Calculations on Pb$_{2}$SSe in #166 ((11-20) in-plane biaxial strain of +1%) with PET-OMAD-S (machine-learned potential) yield a lowest q = 0 optical phonon frequency ν$_{opt}$ (minus sign if imaginary) of 40.76 cm⁻¹.
Calculations on Ba$_{3}$HfTi$_{2}$O$_{9}$ in #38 (+1.2% strain applied along the [001] axis) with DFT-r2SCAN (remark: doubtful) yield a m$_{h}$* (harmonic average over directions) of 1.311 m₀.
Calculations on Mo2S2SeTe in Pm with PBE+D3(BJ) yield an average volume per atom of 19.6 Å^3/atom.
Calculations on Ga3Sb2As in I-4m2 with DFT-PBEsol yield a crystallographic density D$_{x}$ of 5.493 g/cm³, an average nearest-neighbour interatomic distance of 2.566 Å, a cell parameter a of 4.229 Å, a c lattice constant of 17.84 Å and a mean bond length between the Sb site and its 4 nearest neighbours of 2.624 Å.
Calculations on rutile SnO$_{2}$ with MACE-MPA-0 (machine-learned potential) (remark: without LO-TO splitting) yield a highest Γ-point phonon frequency of 706 cm⁻¹. In experiments on it, the highest zone-centre phonon is 782 cm⁻¹ (rutile, single crystal, B2g, Raman active).
With DFT-PBEsol, we obtain for SrHfMo$_{2}$P$_{6}$ in #28 ((001) in-plane biaxial strain of +0.5%) a cell parameter a of 5.761 Å, a cell parameter along the b axis of 5.124 Å, a c lattice constant of 11.79 Å, a crystallographic density D$_{x}$ of 6.145 g/cm³, an average nearest-neighbour interatomic distance of 2.483 Å and a minimum distance from Sr to its nearest neighbors of 2.969 Å.
Calculations on Sn$_{2}$HfSiO$_{8}$ in #160 with PET-MAD-S 1.6 (machine-learned potential) yield an average volume per atom of 25.4 Å^3/atom.
With DFT-PBE, we obtain for rutile TiO2 in P42/mnm (-2.4% uniaxial strain along [001]) a low-frequency dielectric constant of 1298.4. As measured, unstrained TiO2 (rutile, P42/mnm) has a static permittivity of 90 (microwave substrate).
With DFT-PBEsol, we obtain for a 2D form of WSeTe (under an in-plane biaxial strain of +4.8%) a lowest q = 0 optical phonon frequency ν$_{opt}$ (minus sign if imaginary) of 136.4 cm⁻¹.
Calculations on Ge$_{2}$GaSbTe$_{5}$ in #8 with PET-OMat-S (machine-learned potential) yield an average volume per atom of 32.8 Å^3/atom.
Calculations on InGa$_{3}$B$_{2}$N$_{6}$ in #156 with DFT-PBEsol yield an electron band mass of 0.32 m₀.
Calculations on RuAg in #187 with revPBE yield a formation energy from the elements of 0.57 eV atom⁻¹.
With DFT-PBE, we obtain for Hf$_{4}$TiCN$_{4}$ in #160 (+1.5% strain applied along the [11-20] axis) a theoretical bandgap of 0.00 eV.
Calculations on InAl$_{2}$N$_{3}$ in #36 ((001) in-plane biaxial strain of +1%) with DFT-PBE yield an average volume per atom of 12.3 Å^3/atom.
Calculations on simple cubic Ge with DFT-PBEsol yield an electronic DOS in a window of about ±0.4 eV centered on the Fermi energy of 0.463 states/eV per atom and a highest Γ-point phonon frequency of the simulation cell of 150.8 cm⁻¹.
With DFT-PBEsol, we obtain for GeIn2S2Te2 in I-4m2 an average volume per atom of 25.9 Å^3/atom.
Calculations on CrTi2HfN4 in Pmmm (+1% biaxial strain in the (001) plane) with DFT-PBEsol yield a longest center-to-vertex distance in the Ti coordination polyhedron of 2.187 Å and an out-of-plane strain normal to (001) of -0.601 %.
Calculations on Pb$_{3}$ZrTi$_{2}$O$_{9}$ in #25 ((010) in-plane biaxial strain of -1.5%) with DFT-PBEsol yield a strain energy per atom of 3.960 meV/atom and an average in-plane stress (tensile positive) of -2.982 GPa.
Calculations on Cu$_{4}$SnAs$_{10}$ in #160 with DFT-HSE06 yield a theoretical bandgap of 0.61 eV.
Calculations on InGa$_{2}$Al$_{2}$As$_{5}$ in #119 with HSE06+D3(BJ) yield a theoretical bandgap of 1.49 eV.
With MACE-MPA-0 (machine-learned potential), we obtain for LaLu$_{2}$AlO$_{6}$ in #156 a formation energy from the elements of -3.30 eV atom⁻¹.
Calculations on Al$_{5}$P$_{4}$As in #44 (-2% strain applied along the [100] axis) with HSE06@PBE yield a theoretical bandgap of 1.90 eV.
Calculations on InGaSeTe in #156 (applied [11-20]–[1-100] shear of +1.8%) with PBE+D3(BJ) yield an average nearest-neighbour interatomic distance of 2.633 Å, a minimum distance from Ga to its nearest neighbors of 2.455 Å and a longest center-to-vertex distance in the Ga coordination polyhedron of 2.682 Å.
Calculations on cubic perovskite SrHfO$_{3}$ with DFT-PBE (remark: doubtful) yield a m$_{h}$* (harmonic average over directions) of 1.285 m₀.